DFT (PBEsol) gives triclinic Au5AsS4 [P-1] a cell volume per atom of 19.5 Å³/atom.

DFT (r2SCAN) predicts that ScAuIn5 [P4/mmm] (-3% uniaxial strain along [001]) has a cell volume per atom of 23.2 Å³/atom.